Calculations on orthorhombic Al2 As3 Ga1 [Pmn2₁] with r2SCAN yield a V/N of 22.8 Å3/atom. Calculations on orthorhombic Au2 Cu1 Nb3 Zn6 [Cmmm] with HSE06 yield a V/N of 15.5 Å3/atom.